DFT results

Compound, Space group, Theory, Result, observed
rhombohedral Ra2La2MnW2O12, R-3m, r²SCAN+U, electron density-of-states effective mass 3.7 mₑ; conduction-band effective DOS at 300 K 1.8e+20 per cm³; energy offset of the next same-spin conduction band 0.05 eV; m_h* 3.5 mₑ; hole density-of-states effective mass 7.0 mₑ; effective density of states at the valence band edge at 300 K 4.6e+20 per cm³, -
monoclinic Fe2Si2O7, P21/c, r²SCAN+U, electron density-of-states effective mass 27 mₑ; conduction-band effective DOS at 300 K 3.5e+21 per cm³; energy offset of the next same-spin conduction band 0.00 eV; m_h* 16 mₑ; hole density-of-states effective mass 9.2 mₑ; effective density of states at the valence band edge at 300 K 7e+20 per cm³, -
monoclinic TlSb5S8, Pc, r²SCAN+rVV10, electron density-of-states effective mass 3.2 mₑ; conduction-band effective DOS at 300 K 1.5e+20 per cm³; gap to the next-higher conduction band 0.00 eV; m_h* 4.3 mₑ; hole density-of-states effective mass 5.8 mₑ; effective density of states at the valence band edge at 300 K 3.5e+20 per cm³, -
orthorhombic BaSr2WN4, Pbca, DFT (r2SCAN), electron density-of-states effective mass 2.4 mₑ; conduction-band effective DOS at 300 K 9.3e+19 per cm³; gap to the next-higher conduction band 0.00 eV; m_h* 6.0 mₑ; hole density-of-states effective mass 8.5 mₑ; effective density of states at the valence band edge at 300 K 6.2e+20 per cm³, -
NaErGeO4, Pnma, DFT (r2SCAN), electron density-of-states effective mass 0.43 mₑ; conduction-band effective DOS at 300 K 7.2e+18 per cm³; gap to the next-higher conduction band 1.21 eV; m_h* 3.4 mₑ; hole density-of-states effective mass 6.8 mₑ; effective density of states at the valence band edge at 300 K 4.4e+20 per cm³, -
Zn3MnSe4, P-43m, DFT (r2SCAN), electron density-of-states effective mass 0.17 mₑ; conduction-band effective DOS at 300 K 1.8e+18 per cm³; energy offset of the next same-spin conduction band 0.57 eV; m_h* 0.69 mₑ; hole density-of-states effective mass 2.8 mₑ; effective density of states at the valence band edge at 300 K 1.2e+20 per cm³, -
monoclinic Hf2(AsO4)2(SO4), Cc, DFT (r2SCAN), electron density-of-states effective mass 1.3 mₑ; conduction-band effective DOS at 300 K 3.7e+19 per cm³; gap to the next-higher conduction band 0.05 eV; m_h* 7.5 mₑ; hole density-of-states effective mass 8.1 mₑ; effective density of states at the valence band edge at 300 K 5.8e+20 per cm³, -
ScPO4·2H2O, P21/c, DFT (r2SCAN), electron density-of-states effective mass 9.6 mₑ; conduction-band effective DOS at 300 K 7.5e+20 per cm³; gap to the next-higher conduction band 0.00 eV; m_h* 5.0 mₑ; hole density-of-states effective mass 5.8 mₑ; effective density of states at the valence band edge at 300 K 3.5e+20 per cm³, -
monoclinic C6H6ClN (chloroaniline), P21/c, r²SCAN+rVV10, electron density-of-states effective mass 14 mₑ; conduction-band effective DOS at 300 K 1.3e+21 per cm³; gap to the next-higher conduction band 0.00 eV; m_h* 5.2 mₑ; hole density-of-states effective mass 8.3 mₑ; effective density of states at the valence band edge at 300 K 6e+20 per cm³, -
tetragonal Mg14CrVO16, P4/mmm, r²SCAN+U, electron density-of-states effective mass 5.4 mₑ; conduction-band effective DOS at 300 K 3.2e+20 per cm³; energy offset of the next same-spin conduction band 0.63 eV; m_h* 38 mₑ; hole density-of-states effective mass 13 mₑ; effective density of states at the valence band edge at 300 K 1.1e+21 per cm³, -
monoclinic Bi(TeO3)F, P21/m, DFT (r2SCAN), electron density-of-states effective mass 1.3 mₑ; conduction-band effective DOS at 300 K 3.8e+19 per cm³; gap to the next-higher conduction band 0.30 eV; m_h* 1.6 mₑ; hole density-of-states effective mass 4.7 mₑ; effective density of states at the valence band edge at 300 K 2.6e+20 per cm³, -
tetragonal Rb2BaPuF8, I-4m2, DFT (r2SCAN), electron density-of-states effective mass 29 mₑ; conduction-band effective DOS at 300 K 4e+21 per cm³; energy offset of the next same-spin conduction band 0.01 eV; energy offset to the CBM of the other spin channel 0.99 eV; m_h* 37 mₑ; hole density-of-states effective mass 13 mₑ, -
triclinic RbPuSn2Br8, P-1, r²SCAN+rVV10, electron density-of-states effective mass 10 mₑ; conduction-band effective DOS at 300 K 8.5e+20 per cm³; energy offset of the next same-spin conduction band 0.01 eV; energy offset to the CBM of the other spin channel 1.54 eV; hole density-of-states effective mass 12 mₑ; effective density of states at the valence band edge at 300 K 1e+21 per cm³, -
Rb2TaBr4Cl2, C2/m, r²SCAN+rVV10, electron density-of-states effective mass 4.5 mₑ; conduction-band effective DOS at 300 K 2.4e+20 per cm³; energy offset of the next same-spin conduction band 0.06 eV; m_h* 16 mₑ; hole density-of-states effective mass 12 mₑ; effective density of states at the valence band edge at 300 K 1.1e+21 per cm³, -
tetragonal Cu2S (copper(I) sulfide), P43212, DFT (r2SCAN), electron density-of-states effective mass 0.29 mₑ; conduction-band effective DOS at 300 K 3.9e+18 per cm³; gap to the next-higher conduction band 0.21 eV; m_h* 1.8 mₑ; hole density-of-states effective mass 3.9 mₑ; effective density of states at the valence band edge at 300 K 1.9e+20 per cm³, "Cu2S (γ): hole mass = 0.58 m_e (single crystal, 300 K, thermoelectric power)"
orthorhombic CsMgTiF6, Imma, r²SCAN+U, electron density-of-states effective mass 9.5 mₑ; conduction-band effective DOS at 300 K 7.4e+20 per cm³; energy offset of the next same-spin conduction band 0.09 eV; energy offset to the CBM of the other spin channel 0.63 eV; m_h* 37 mₑ; hole density-of-states effective mass 21 mₑ, -
RbGdP2S6, P-1, r²SCAN+rVV10, electron density-of-states effective mass 17 mₑ; conduction-band effective DOS at 300 K 1.8e+21 per cm³; energy offset of the next same-spin conduction band 0.00 eV; energy offset to the CBM of the other spin channel 0.27 eV; m_h* 1.4 mₑ; hole density-of-states effective mass 1.7 mₑ, -
Ag3SF, R3, DFT (r2SCAN), electron density-of-states effective mass 0.31 mₑ; conduction-band effective DOS at 300 K 4.2e+18 per cm³; gap to the next-higher conduction band 3.13 eV; m_h* 1.4 mₑ; hole density-of-states effective mass 5.4 mₑ; effective density of states at the valence band edge at 300 K 3.1e+20 per cm³, -
C15H12Cl2O2, P-1, r²SCAN+rVV10, electron density-of-states effective mass 10 mₑ; conduction-band effective DOS at 300 K 7.9e+20 per cm³; gap to the next-higher conduction band 0.04 eV; m_h* 2.6 mₑ; hole density-of-states effective mass 3.5 mₑ; effective density of states at the valence band edge at 300 K 1.7e+20 per cm³, -
orthorhombic Fe2WO6, Pnnm, r²SCAN+U, electron density-of-states effective mass 2.9 mₑ; conduction-band effective DOS at 300 K 1.3e+20 per cm³; energy offset of the next same-spin conduction band 0.13 eV; m_h* 1.3 mₑ; hole density-of-states effective mass 1.3 mₑ; effective density of states at the valence band edge at 300 K 3.7e+19 per cm³, -
monoclinic Ba3MgW2O9, C2, r²SCAN+U, electron density-of-states effective mass 4.1 mₑ; conduction-band effective DOS at 300 K 2.1e+20 per cm³; energy offset of the next same-spin conduction band 0.42 eV; m_h* 3.3 mₑ; hole density-of-states effective mass 2.7 mₑ; effective density of states at the valence band edge at 300 K 1.1e+20 per cm³, -
monoclinic Tl3Sc2US6, C2/m, DFT (r2SCAN), electron density-of-states effective mass 1.4 mₑ; conduction-band effective DOS at 300 K 4.2e+19 per cm³; energy offset of the next same-spin conduction band 0.10 eV; m_h* 14 mₑ; hole density-of-states effective mass 12 mₑ; effective density of states at the valence band edge at 300 K 1.1e+21 per cm³, -
orthorhombic Ca2SnTe3, Immm, r²SCAN+rVV10, electron density-of-states effective mass 0.99 mₑ; conduction-band effective DOS at 300 K 2.5e+19 per cm³; gap to the next-higher conduction band 0.83 eV; m_h* 0.31 mₑ; hole density-of-states effective mass 1.9 mₑ; effective density of states at the valence band edge at 300 K 6.4e+19 per cm³, -
AgCr(SO4)2, C2/m, r²SCAN+U, electron density-of-states effective mass 16 mₑ; conduction-band effective DOS at 300 K 1.6e+21 per cm³; energy offset of the next same-spin conduction band 0.04 eV; m_h* 8.5 mₑ; hole density-of-states effective mass 15 mₑ; effective density of states at the valence band edge at 300 K 1.4e+21 per cm³, -